DFT results

Task: estimate the PBEsol result for Mg3PBr3 in Pm, no. 6.
Answer: VRH shear modulus G 7.68 GPa, Young's modulus E in the Hill approximation 20.01 GPa, Poisson's ratio νH in the Hill approximation 0.302, longitudinal sound speed in the polycrystalline material 3.130 km/s and transverse sound velocity vt of the polycrystalline aggregate 1.666 km/s

Q: What does HISS give for Rb2PbCd2Te4 in C2/m?
A: The calculated lowest direct band-gap energy E_dir is 2.254 eV and the hole effective mass (harmonic mean over directions) is 0.744 mₑ.

Task: estimate the SevenNet-l3i5 (machine-learned potential) result for VSi2 in Fddd, no. 70 (-0.5% biaxial strain parallel to (100)) (remark: without LO-TO splitting).
Answer: highest Γ-point phonon frequency 450 cm-1

Q: What does r2SCAN give for Mg2HfZr7Zn2 in I4mm?
A: The mean atomic volume is 22 Å³ per atom.

As measured, unstrained In2Ge2O7 (C2/m) has a band gap of 4.43 eV.
Q: What does MGGAC give for In2Ge2O7 in C2/m, no. 12 (with the lattice vectors of Y2Ge2O7)?
A: The calculated band gap is 2.4 eV.

Experiment gives GeO2 (hexagonal, P3121) a size of the birefringence of 0.04.
Q: What does PBEsol give for pyrite-type GeO2?
A: The linear birefringence (e-ray index minus o-ray index) is 0.000.

When ScSb (Fm-3m) is measured, the bulk modulus is 58 GPa.
Task: estimate the PBEsol result for rock-salt ScSb in Fm-3m.
Answer: incompressibility 72 GPa

Task: estimate the LDA result for CsZnBiBr6 in P312.
Answer: ΔHf -1.3 eV atom⁻¹

Q: What does PBEsol give for ZnB2SiO6 in R-3?
A: The ΔHf is -2.3 eV atom⁻¹.

Q: What does vdW-DF-cx give for ScHfN2 in P63/mmc (remark: doubtful: it includes the strain energy of another functional's geometry)?
A: The energy relative to the P4/mmm phase is 84.85 meV atom⁻¹.

Q: What does HSE06 give for Cs2LiInCl6 in P-3m1, no. 164 (uniaxial strain ∥ [1-100]: +0.75%)?
A: The calculated band gap is 5.1 eV.

Q: What does MACE-MPA-0 (machine-learned potential) give for NbIrCuPt in Pmmm, no. 47?
A: The lowest optical-branch frequency at the BZ center (negative for an imaginary mode) is 98.07 cm-1.